Calculated properties

W self-diffusion along the coincidence interface of W(001) with TiN(001), matched at 8:9 surface cells, rotated by 45°, TiN strained by -0.2% and -0.2%
functional: PBEsol
remark: the same calculation in r2SCAN missed its lab check; an idealized interface
energy required to form a W vacancy: 0.63 eV
energy of formation of a W self-interstitial: 0.69 eV